Ru2CoPdSi8 [R3m], at 6 GPa by PBEsol → unit-cell parameter a 3.739 Å, lattice constant c 41.41 Å, calculated density 5.883 g/cm³, average nearest-neighbour interatomic distance 2.349 Å, shortest Si nearest-neighbour distance 2.211 Å, largest Si–ligand distance in the first coordination shell 2.694 Å
WMoTe4 [P21/m], -0.8% biaxial strain in the (001) plane by PBEsol → DOS near EF (about ±0.4 eV) 0.331 states/eV per atom
MgCd2SeTe2 [P3m1, No. 156] by LDA → harmonic average of the effective mass of holes over crystal directions 0.188 m0
Mn2AsBr [P3m1], at 4 GPa by rVV10 → unit-cell parameter a 3.756 Å, lattice constant c 6.662 Å, calculated density 5.399 g/cm³, average nearest-neighbour interatomic distance 2.474 Å